Computed values

HfSn2S6 (C2/m) by MACE-MPA-0+D3(BJ) (machine-learned potential) (remark: without LO-TO splitting) => highest zone-center phonon 336 cm-1
BeMgTe₄Zn₂ (No. 156) by MACE-MPA-0 (machine-learned potential) (remark: without LO-TO splitting) => highest zone-center phonon 468 cm-1
Fe₃Mn (No. 194) by PBEsol (remark: doubtful; without LO-TO splitting) => highest zone-center phonon 316 cm-1
AlCo₂Mo (No. 225) by EAM (force field) (remark: without LO-TO splitting) => highest zone-center phonon 284 cm-1